Computed values

ordered NiSe0.5S1.5, tellurium-on-selenium substitution in a sheet, 1 of 6 replaced by DFT-HSE06 => calculated largest energy gap near the Fermi level 0.770 eV, calculated E_LUMO − E_HOMO 0.770 eV
Co4NiCu (space group R3) by DFT-PBEsol => density of states within about 0.4 eV of the Fermi energy 1.038 states/eV per atom, electron spin polarization in an energy window around E_F -63.95 %, largest single-site spin moment (m_max) 1.670 μ_B
(10-10) UCs2I6 surface (space group #164), 7.1-Å-thick slab by DFT-PBEsol => net magnetic moment μ 0.22 Bohr magnetons per atom
(010) VTi2Si3 surface (space group #38), 9.3-Å-thick slab by DFT-HSE06 (remark: doubtful: it includes the strain energy of another functional's geometry) => surface energy per unit area 2.27 J m⁻²
AuRh2Hf2 (space group #127) by DFT-PBEsol => calculated band gap 0.00 eV
K2NaTa3O9 (space group P-3m1), neutral Ta vacancy (site 1 of 2), 45-atom cell by r2SCAN+D3(BJ)-ATM => net spin magnetic moment per cell 1 μ_B, largest single-site spin moment (m_max) 0.164 μ_B
CaYIr2Ga (space group Imm2) by PET-OMAD-S (machine-learned potential) => K_0 112 GPa
Cu2CaO3 (space group #59), fluorine-on-oxygen substitution (4-fold site), 1 of 24 replaced by DFT-r2SCAN => density of states within about 0.4 eV of the Fermi energy 0.300 states/eV per atom